Computed values

Calculations on the reaction Zn* + PMe3(g) → Zn(PMe3)* at a top Zn atom (originally bonded to 5 F) on ZnF2(110) (1.65 nm² cell) with ωB97M-V//r2SCAN+rVV10 (remark: not checked against measurements) yield a reaction energy for uptake of the ligand of -1.85 eV.

With RPBE//r2SCAN+rVV10, we obtain for the reaction Pb* + F* + CH4(g) → Pb(CH3)* + HF(g) at a top Pb atom (originally bonded to 7 F) on β-PbF₂(111) surface (simulation cell with a 1.35 nm² cross-section parallel to the surface) (remark: not checked against measurements) a reaction energy for uptake of the ligand of 4.05 eV.

With RPBE//r2SCAN+rVV10, we obtain for the reaction Co* + CO(g) → Co(CO)* at the added Co atom (originally bonded to 4 Cl) on CoCl₂(101̄4) with a single CoCl₂ unit added (simulation cell with a 1.49 nm² cross-section parallel to the surface) (remark: not checked against measurements; its electronic state is in doubt) a reaction energy for uptake of the ligand of -0.97 eV.

With r2SCAN+rVV10, we obtain for the reaction AlCl2* + F* + HCl(g) → AlCl3* + HF(g) at the added Al atom (originally bonded to 5 F) on (011̄2) face of α-AlF₃ after addition of one AlF₃ formula unit (simulation cell with a 1.92 nm² cross-section parallel to the surface) (remark: not checked against measurements; a state may be metastable) a reaction energy for uptake of the ligand of 0.53 eV.

Calculations on the reaction HfCl3* + F* + SiCl4(g) → HfCl4* + SiFCl3(g) at a top Hf atom (originally bonded to already come out onto the surface, 6.3 Å from its site, and has 6 F) on fluorinated monoclinic HfO2(-111), with 18.3 F per nm² (in a rebuilt form of the surface, 1.31 nm² cell) with RPBE//r2SCAN+rVV10 (remark: not checked against measurements; a state may be metastable; includes a rearrangement of the surface; the surface has many rebuilt forms, and lower ones may exist; the surface is metastable, as it has a lower form) yield a reaction energy for uptake of the ligand of 0.92 eV.

With r2SCAN+rVV10, we obtain for the reaction Ni(SMe2)* + SMe2(g) → Ni(SMe2)2* at a top Ni atom (originally bonded to 5 Cl) on NiCl₂(101̄4) surface (simulation cell with a 1.44 nm² cross-section parallel to the surface) (remark: not checked against measurements) a reaction energy for uptake of the ligand of -0.64 eV.

Calculations on the reaction Zr* + Hdmae(g) → Zr(dmae)* + H* (on O) (dmae = 2-dimethylaminoethoxide) at a top Zr atom (originally bonded to 6 O) on bare monoclinic ZrO2(-111) (1.33 nm² cell) with rev-vdW-DF2//r2SCAN+rVV10 (remark: not checked against measurements) yield a reaction energy for uptake of the ligand of -2.34 eV.

Calculations on the reaction Y(NH3)* + NH3(g) → Y(NH3)2* at a top Y atom (originally bonded to 8 F) on YF3(010) (1.66 nm² cell) with ωB97M-V//r2SCAN+rVV10 (remark: not checked against measurements; a state may be metastable) yield a reaction energy for uptake of the ligand of 0.67 eV.

Calculations on the reaction CaCl* + F* + HCl(g) → CaCl2* + HF(g) at a top Ca atom (originally bonded to 7 F) on CaF₂(111) surface (simulation cell with a 1.52 nm² cross-section parallel to the surface) with r2SCAN+rVV10 (remark: not checked against measurements) yield a reaction energy for uptake of the ligand of -0.10 eV.

With ωB97M-V//r2SCAN+rVV10, we obtain for the reaction Ga* + F* + HCl(g) → GaCl* + HF(g) at the added Ga atom (originally bonded to 6 F) on GaF₃(011̄2) with a single GaF₃ unit added (simulation cell with a 2.01 nm² cross-section parallel to the surface) (remark: not checked against measurements) a reaction energy for uptake of the ligand of -0.36 eV.

With RPBE//r2SCAN+rVV10, we obtain for the reaction Sn* + F* + Hacac(g) → Sn(acac)* + HF(g) at a top Sn atom (originally bonded to 5 O and 1 F) on fluorinated rutile SnO₂(110) (9.3 F/nm²) (simulation cell with a 1.29 nm² cross-section parallel to the surface) (remark: not checked against measurements; sensitive to the slab's thickness) a reaction energy for uptake of the ligand of 1.17 eV.

With HSE06-D3(BJ)//r2SCAN+rVV10, we obtain for the reaction Hf(acnac)* + F* + Hacnac(g) → Hf(acnac)2* + HF(g) (acnac = 4-iminopent-2-en-2-olate) at a top Hf atom (originally bonded to 6 F) on HfF₄(100) surface (simulation cell with a 1.52 nm² cross-section parallel to the surface) (remark: not checked against measurements; a state may be metastable) a reaction energy for uptake of the ligand of 0.48 eV.

With HSE06-D3(BJ)//r2SCAN+rVV10, we obtain for the reaction SrH* + F* + SiH4(g) → SrH2* + SiH3F(g) at a top Sr atom (originally bonded to 7 F) on SrF₂(111) surface (simulation cell with a 1.29 nm² cross-section parallel to the surface) (remark: not checked against measurements) a reaction energy for uptake of the ligand of 1.32 eV.

Calculations on the reaction Al* + F* + SiCl4(g) → AlCl* + SiFCl3(g) at a top Al atom (originally bonded to 3 O and 3 F) on fluorinated α-Al2O3(0001), with 15.3 F per nm² (1.37 nm² cell) with ωB97M-V//r2SCAN+rVV10 (remark: not checked against measurements) yield a reaction energy for uptake of the ligand of 0.55 eV.

Calculations on the reaction Al(CO)* + CO(g) → Al(CO)2* at a top Al atom (originally bonded to 4 F and 2 O) on amorphous AlOF (in a rebuilt form of the surface, 1.39 nm² cell) with ωB97M-V//r2SCAN+rVV10 (remark: not checked against measurements; a state may be metastable; one site of one small amorphous model) yield a reaction energy for uptake of the ligand of 1.08 eV.

Calculations on the reaction Zr(CH3)3* + F* + Al(CH3)3(g) → Zr(CH3)4* + AlF(CH3)2(g) at a top Zr atom (originally bonded to 6 F) on β-ZrF₄(100) surface (simulation cell with a 1.54 nm² cross-section parallel to the surface) with RPBE//r2SCAN+rVV10 (remark: not checked against measurements) yield a reaction energy for uptake of the ligand of 1.09 eV.

Calculations on the reaction Zn* + Hacnac(g) → Zn(acnac)* + H* (on O) (acnac = 4-iminopent-2-en-2-olate) at a top Zn atom (originally bonded to 3 O) on clean (101̄0)-oriented slab of wurtzite ZnO (simulation cell with a 1.34 nm² cross-section parallel to the surface) with HSE06-D3(BJ)//r2SCAN+rVV10 (remark: not checked against measurements) yield a reaction energy for uptake of the ligand of -2.12 eV.

Calculations on the reaction Hf(OCH3)2* + F* + CH3OH(g) → Hf(OCH3)3* + HF(g) at a top Hf atom (originally bonded to 5 F and 1 O) on amorphous HfO2 with 6.7 F per nm² (1.19 nm² cell) with r2SCAN+rVV10 (remark: not checked against measurements; one patch of a glass that a learned potential made; the surface is metastable, as it has a lower form) yield a reaction energy for uptake of the ligand of 0.32 eV.

With rev-vdW-DF2//r2SCAN+rVV10, we obtain for the reaction Mg(OiPr)* + Cl* + iPrOH(g) → Mg(OiPr)2* + HCl(g) at a top Mg atom (originally bonded to 5 Cl) on MgCl₂(101̄4) surface (simulation cell with a 1.56 nm² cross-section parallel to the surface) (remark: not checked against measurements) a reaction energy for uptake of the ligand of 0.32 eV.

With HSE06-D3(BJ)//r2SCAN+rVV10, we obtain for the reaction In* + F* + Hhfac(g) → In(hfac)* + HF(g) at a top In atom (originally bonded to 6 F) on InF₃(011̄2) surface (simulation cell with a 1.17 nm² cross-section parallel to the surface) (remark: not checked against measurements) a reaction energy for uptake of the ligand of -0.34 eV.

With RPBE//r2SCAN+rVV10, we obtain for the reaction Zr(CO)* + CO(g) → Zr(CO)2* at a top Zr atom (originally bonded to 6 F) on β-ZrF₄(1̄11) surface (simulation cell with a 1.80 nm² cross-section parallel to the surface) (remark: not checked against measurements; a state may be metastable) a reaction energy for uptake of the ligand of 0.34 eV.

Calculations on the reaction InI* + F* + SiI4(g) → InI2* + SiFI3(g) at a top In atom (originally bonded to 3 O and 3 F) on fluorinated (111)-oriented slab of bixbyite In₂O₃ with 3.4 × 10¹⁴ fluorine atoms per cm² (simulation cell with a 1.78 nm² cross-section parallel to the surface) with HSE06-D3(BJ)//r2SCAN+rVV10 (remark: not checked against measurements; a state may be metastable) yield a reaction energy for uptake of the ligand of -1.13 eV.

Calculations on the reaction La* + PMe3(g) → La(PMe3)* at a top La atom (originally bonded to 9 F) on LaF3(0001) (1.33 nm² cell) with rev-vdW-DF2//r2SCAN+rVV10 (remark: not checked against measurements) yield a reaction energy for uptake of the ligand of -0.81 eV.

Calculations on the reaction Fe* + Cl* + Hacac(g) → Fe(acac)* + HCl(g) at a top Fe atom (originally bonded to 5 Cl) on FeCl₂(101̄4) surface (simulation cell with a 1.50 nm² cross-section parallel to the surface) with HSE06-D3(BJ)//r2SCAN+rVV10 (remark: not checked against measurements) yield a reaction energy for uptake of the ligand of 0.15 eV.